DFT results

strontium metatantalate (P4/m, no. 83)
functional: HSE06
theoretical band-gap energy: 3.97 eV
experiment: SrTa2O6 (orthorhombic, Pnma): band gap = 4.4 eV

BiAlO3 (Pcca), (100) surface
functional: r²SCAN
surface energy per unit area: 0.60 J m⁻²

BaScGe (I4/mmm, no. 139)
functional: r²SCAN
magnetization M: 0.00 Bohr magnetons per atom

BeAl2ThN4 (I-42m, no. 121)
functional: HSE06
theoretical band-gap energy: 2.64 eV

orthorhombic bismuth chromite
functional: r2SCAN+U
crystal density: 8.80 g/cm3
experiment: BiCrO3 (perovskite, C2/c): density = 8.715 g/cm³ (from unit-cell volume)

monoclinic Cu2SiS3
functional: r2SCAN+rVV10
formation enthalpy: -0.56 eV per atom

Ta6Au7C4 (R-3m)
functional: r²SCAN
formation enthalpy: -0.40 eV per atom

Si4O7S2 (C2), (001) surface
functional: r²SCAN
remark: may be polar
surface energy per unit area: 0.78 J m⁻²